Computed values

Crystal	Space group	System	Functional	Calculated energy gap [eV]	experimental value
FePt2	-	(10-10) film, about 15 Å thick, with Os for the outermost Fe	hybrid DFT (HSE06)	0.00	-
trigonal Sn2PbSe2Te	P3m1, No. 156	-	hybrid DFT (HSE06)	0.44	-
tetragonal BiIn3Te4	I4/mmm, No. 139	(100)-oriented surface, 6.2 Å thick film	HISS	0.00	-
monoclinic Pd2La8Se2S3O	C2/m, No. 12	-	DFT (PBEsol)	0.00	-
tetragonal Fe2RuZr3	P4/mmm, No. 123	-	DFT (r2SCAN)	0.00	-
tetragonal Hg2SiS4	I-42m, No. 121	-	HSEsol	1.99	-
tetragonal Ag2AuSiSe4	I-42m, No. 121	(100)-oriented surface, 14.4 Å thick film	DFT (r2SCAN)	0.00	-
monoclinic InLaO3	P2_1/m, No. 11	(010)-oriented surface, 4.1 Å thick film	hybrid DFT (HSE06)	4.09	-
Hf6CuTe2	P-62m	(10-10) surface, 19.5 Å film	hybrid DFT (HSE06)	0.00	-
tetragonal Pt8Hf	I4/mmm, No. 139	(100)-oriented surface, 8.4 Å thick film	hybrid DFT (HSE06)	0.00	-
Fe2Co3	-	(0001) film, about 8 Å thick ({111} on the underlying cubic axes)	hybrid DFT (HSE06)	0.00	-
TeO2	Fdd2	(010) surface, 13.2 Å film	HSEsol+SOC	4.40	bulk TeO2 (amorphous): optical gap = 3.79 eV (UV optical absorption)